- monoclinic ZnWO4 [P2/c, monoclinic]: HSE06, of the electrons alone, at long wavelengths Δn 0.142, index of refraction 2.110 [measured: refractive index 2.2]
- tetragonal CdAl2SiAs4 [I-42m, tetragonal]: r2SCAN, of the electrons alone, at long wavelengths Δn 0.019, index of refraction 3.095